Calculated properties

MoZrSi(010) surface in Pnma, 3.5 Å thick film by HSE (remark: doubtful: it includes the strain energy of another functional's geometry) => E_surf 2.48 J/m2
LiCl₂ in P1̄ by r²SCAN (remark: doubtful: it relaxed to a cell whose proportions differ from the given one's by over 8%) => ΔE_f -1.39 eV per atom
ordered ZnS₀.₂₅Se₀.₂₅Te₀.₅ in Pmm2, neutral Se antisite on the S site (SeS), pure-element reservoirs, 32-atom supercell by HSE => defect formation enthalpy ΔH_f 0.05 eV
In₅NiY₃ in P6̄2m by HSEsol => calculated E_g 0.00 eV
Zn₃PdPt₂Zr₃ in P31m, neutral N at an interstitial site (Nᵢ), pure-element reservoirs, 27-atom supercell by WC (remark: doubtful: it includes the strain energy of another functional's geometry) => defect formation enthalpy ΔH_f -1.25 eV
Sn₂Ag₂Ba in I4/mmm, substitutional Rb impurity at the Ba site (RbBa), 1 out of 5 by r²SCAN => energy of substitution 1.89 eV
EuTa2O6 in P4/mmm, neutral O vacancy (6-fold site), 36-atom cell, from the pure elements by r²SCAN => defect formation enthalpy ΔH_f 6.16 eV
ZnAu₄LaMg₂ in R3̄m by PET-OMAD-S (machine-learned potential) => lowest zone-center optical phonon frequency (negative if imaginary) 39.25 cm-1
Al₃CoRu₂ in P3̄m1, substitutional Ag impurity at the Ru site (AgRu), 1 out of 12 by HSE (remark: doubtful) => energy of substitution 0.94 eV
GaCdCuS₃ in Cm by r²SCAN => m_e* 0.14 m0
SnWTa₂S₈ in P1, substitutional Se impurity at the S site (SeS) (site 4 of 8), 1 out of 16 by HSE12s => density of states within about 0.4 eV of the Fermi energy 0.274 states/eV per atom
VAl₂O₅(010) surface in Cmcm, 9.3 Å thick film by r2SCAN+D3(BJ)-ATM => magnetic moment per atom 0.12 μ_B/atom